Sn substituting for Sb in a sheet of BiSbSeTe2 (1 in 4) was studied in PBEsol (remark: doubtful), where its substitution energy E_sub equals 0.08 eV. Within SCAN, a substitutional Ge impurity at the P site in wurtzite boron phosphide (site fraction 1/18) (remark: doubtful: it includes the strain energy of another functional's geometry) is found to have a substitution energy E_sub of 2.30 eV. Within r2SCAN, B substituting for N (site 1 of 3) in W4MoN5 (P-6m2) (1 in 20) (remark: doubtful: the cells may differ in a second way, such as a distortion that only some of them made, so their differences needn't come from the stated change) is found to have a substitution energy E_sub of -1.42 eV. Si substituting for Ga in GaBP2 (R3m) (1 in 7) was studied in PET-MAD-S 1.6+D3(BJ) (machine-learned potential), where its substitution energy E_sub equals -0.12 eV. Within WC, a substitutional Na impurity at the Hf site in HfTiN (Cmmm, #65) (site fraction 1/8) (remark: doubtful: it includes the strain energy of another functional's geometry) is found to have a substitution energy E_sub of 3.29 eV. Within r2SCAN, Ge substituting for Al in B2 AlNi (Pm-3m) (1 in 16) is found to have a substitution energy E_sub of 1.16 eV. Cl substituting for O (site 1 of 2) in BaZrO3 (I4/mcm) (1 in 18) was studied in LDA (remark: doubtful: it includes the strain energy of another functional's geometry), where its substitution energy E_sub equals 4.26 eV. A substitutional Sn impurity at the N site in Ga2NAs (R3m, #160) (site fraction 1/7) was studied in PBEsol, where its substitution energy E_sub equals 0.27 eV. A substitutional Te impurity at the As site in CaMgAsBr (Pmm2, #25) (site fraction 1/8) was studied in PW91 (remark: doubtful: it includes the strain energy of another functional's geometry), where its substitution energy E_sub equals 0.07 eV. Within PET-MAD-S 1.6 (machine-learned potential), a substitutional Se impurity at the P site (next to 2 P) in HgP4 (P21/c, #14) (site fraction 1/24) is found to have a substitution energy E_sub of 0.52 eV. A substitutional Ga impurity at the Si site in barium aluminosilicate (P-3, #147) (site fraction 1/6) was studied in PBEsol, where its substitution energy E_sub equals 6.14 eV. A substitutional Si impurity at the Sb site in geversite (platinum diantimonide) (site fraction 1/32) was studied in r2SCAN+D3(BJ)-ATM (remark: doubtful: it includes the strain energy of another functional's geometry), where its substitution energy E_sub equals 0.59 eV. Within PET-MAD-S 1.6 (machine-learned potential), a substitutional K impurity at the Ba site in BaSrZrGeO6 (F-43m, #216) (site fraction 1/4) is found to have a substitution energy E_sub of 3.71 eV. N substituting for O (next to 4 Mg and 2 Zn) in Mg5ZnO6 (C2/m) (1 in 12) was studied in SevenNet-l3i5 (machine-learned potential), where its substitution energy E_sub equals 4.99 eV. Ge substituting for Al (site 2 of 4) in GaAl2P3 (P1) (1 in 8) was studied in PBE, where its substitution energy E_sub equals 1.80 eV. Within SevenNet-l3i5 (machine-learned potential), Al substituting for Pb in rock-salt PbTe (Fm-3m) (1 in 16) is found to have a substitution energy E_sub of 0.72 eV.